Simulation summary

aqueous oxidation of the Si-Si bond of SiH-Si under the dimer of a nine-atom cage cut from Si(100) and capped with H (a cluster model of silicon) by H2O2, 1 M etchant, +3 explicit H2O, multi-step oxidation
functional: r2SCAN-D4/SMD//B3LYP-D4
remark: this method missed its lab check
ΔG of the reactant complex vs. separated reactants (25 °C): 27.6 kJ mol⁻¹
Gibbs free energy of the intermediate (bond intact) relative to the separated reactants at 25 °C: 79.0 kJ mol⁻¹
TS2 free energy at 25 °C referenced to infinitely separated reactants (Si-O bond making, Si-Si and O-O bond breaking, 2 H transfers): 77.4 kJ mol⁻¹
relative Gibbs energy of the post-reaction complex (25 °C, separated reactants as zero): -440.6 kJ mol⁻¹

Si-H bond cleavage in Si(SiH₃)(OH)₂-H (Si cluster model) by aqueous HF, microsolvated by 3 extra waters, 1 mol/L etchant, associative route
functional: LC-ωPBE-D3(BJ)/SMD//B3LYP-D4
remark: this method missed its lab check
ΔG of the reactant complex vs. separated reactants (25 °C): 17.3 kJ mol⁻¹
G_rel of the Si–F bond-forming, H-transfer transition state TS1 (25 °C, zero at separated reactants): 53.0 kJ mol⁻¹
Gibbs free energy of the intermediate (adduct) relative to the separated reactants at 25 °C: 45.7 kJ mol⁻¹
Gibbs free energy of TS2 (Si–H bond cleavage with H transfer) relative to the separated reactants at 25 °C: 68.3 kJ mol⁻¹
relative Gibbs energy of the post-reaction complex (25 °C, separated reactants as zero): -85.4 kJ mol⁻¹